Computed values

PBEsol run on MoWTaP3 [Amm2], +2.4% uniaxial strain along [100] finished: longest W bond length in the first coordination shell = 2.478 Å, average strain perpendicular to the loading direction = -0.850 %
r²SCAN run on W2CdZnO8 [P2], +0.8% uniaxial strain along [100] finished: longest W bond length in the first coordination shell = 2.102 Å, average strain perpendicular to the loading direction = -0.276 %
r²SCAN+D3(BJ) run on MoWP2I2 [Pmc2_1], at 4 GPa finished: longest W bond length in the first coordination shell = 2.952 Å, volumetric strain = -7.763 %
PBEsol run on W3ZrSi4 [Pmm2] finished: longest W bond length in the first coordination shell = 2.658 Å
PBE+D3(BJ) run on WMoC2O2 [Cm], -1% uniaxial strain along [010] finished: longest W bond length in the first coordination shell = 2.125 Å, average strain perpendicular to the loading direction = 0.112 %
PBEsol run on ζ-Fe2N-type W2C, +2.4% uniaxial strain along [001] finished: longest W bond length in the first coordination shell = 2.120 Å, average strain perpendicular to the loading direction = -0.675 %
PBE run on VW [Cmmm] finished: longest W bond length in the first coordination shell = 2.711 Å
r²SCAN run on W3V [Cmmm], +2.4% biaxial strain in the (010) plane finished: longest W bond length in the first coordination shell = 3.202 Å, out-of-plane strain ε_⊥ for the (010) orientation = -2.220 %
r²SCAN+D3(BJ) run on ReW2NbS8 [Pmm2] finished: longest W bond length in the first coordination shell = 2.416 Å
PBE run on TaW2 [Fmmm], -1.2% biaxial strain in the (001) plane finished: longest W bond length in the first coordination shell = 3.246 Å, out-of-plane strain ε_⊥ for the (001) orientation = 1.131 %
PBE run on MoW2O9 [Cmmm], -1% biaxial strain in the (010) plane finished: longest W bond length in the first coordination shell = 1.921 Å, out-of-plane strain ε_⊥ for the (010) orientation = 0.322 %
rev-vdW-DF2 run on ordered W0.5Mo0.5Te2 [Cm], +1.6% uniaxial strain along [010] finished: longest W bond length in the first coordination shell = 2.745 Å, average strain perpendicular to the loading direction = -0.415 %
PBE+D3(BJ) run on ordered WS1.25Te0.75 [Pm], at 3 GPa finished: longest W bond length in the first coordination shell = 2.709 Å, volumetric strain = -4.766 %
PBE run on HfWO4 [Cmmm], -2.4% biaxial strain in the (001) plane finished: longest W bond length in the first coordination shell = 2.063 Å, out-of-plane strain ε_⊥ for the (001) orientation = 2.868 %
PBEsol run on Co8WNbTi2 [Pmm2] finished: longest W bond length in the first coordination shell = 2.855 Å
r²SCAN run on MoW2GeSi5 [Cm], +1% biaxial strain in the (001) plane finished: longest W bond length in the first coordination shell = 2.688 Å, out-of-plane strain ε_⊥ for the (001) orientation = -0.332 %
rev-vdW-DF2 run on ordered W0.5Mo0.5O3 [P2_1/m], +1.5% biaxial strain in the (001) plane finished: longest W bond length in the first coordination shell = 2.099 Å, out-of-plane strain ε_⊥ for the (001) orientation = -2.195 %
r²SCAN run on WVO5 [Pmn2_1] finished: longest W bond length in the first coordination shell = 2.153 Å
PBE run on Mo6WNb [Pmmm], +3.6% uniaxial strain along [100] finished: longest W bond length in the first coordination shell = 2.774 Å, average strain perpendicular to the loading direction = -0.849 %
PBE run on ordered W0.875Mo0.125 [C2/m], -0.8% uniaxial strain along [010] finished: longest W bond length in the first coordination shell = 2.763 Å, average strain perpendicular to the loading direction = 0.241 %
PBEsol run on WMo5N6 [C2/m], +1% uniaxial strain along [010] finished: longest W bond length in the first coordination shell = 2.153 Å, average strain perpendicular to the loading direction = -0.250 %
PBE run on WMoN2 [C2/m], +0.5% uniaxial strain along [010] finished: longest W bond length in the first coordination shell = 2.196 Å, average strain perpendicular to the loading direction = -0.123 %
PBEsol run on TaNbW2 [P2/m], +1% biaxial strain in the (001) plane finished: longest W bond length in the first coordination shell = 2.814 Å, out-of-plane strain ε_⊥ for the (001) orientation = -1.011 %
PBEsol run on MoW2Si6 [C222], at 5 GPa finished: longest W bond length in the first coordination shell = 2.644 Å, volumetric strain = -2.059 %
PBE+D3(BJ) run on WMoSe4 [Pmma], +2% biaxial strain in the (100) plane finished: longest W bond length in the first coordination shell = 2.547 Å, out-of-plane strain ε_⊥ for the (100) orientation = -0.764 %
PBEsol run on VWSe2Te2, 2D slab, +6% uniaxial strain along a shortest lattice vector (remark: doubtful) finished: longest W bond length in the first coordination shell = 2.821 Å
PBEsol run on IrRu4W [Amm2], -1.2% uniaxial strain along [100] finished: longest W bond length in the first coordination shell = 2.775 Å, average strain perpendicular to the loading direction = 0.324 %
PBEsol run on W5GeSi2 [Ima2], +2.4% biaxial strain in the (100) plane finished: longest W bond length in the first coordination shell = 3.351 Å, out-of-plane strain ε_⊥ for the (100) orientation = -1.787 %
PBEsol run on WBi2O6 [Aea2], -0.8% uniaxial strain along [001] finished: longest W bond length in the first coordination shell = 1.869 Å, average strain perpendicular to the loading direction = 0.143 %
PBE run on ordered W0.5Mo0.5Si2 [C2/m], +1.5% biaxial strain in the (001) plane finished: longest W bond length in the first coordination shell = 2.672 Å, out-of-plane strain ε_⊥ for the (001) orientation = -0.664 %
PBE run on WO3 [P1] finished: longest W bond length in the first coordination shell = 2.066 Å
PBEsol run on ordered W0.25Mo0.75 [Pmma], +3.6% uniaxial strain along [001] finished: longest W bond length in the first coordination shell = 2.780 Å, average strain perpendicular to the loading direction = -0.979 %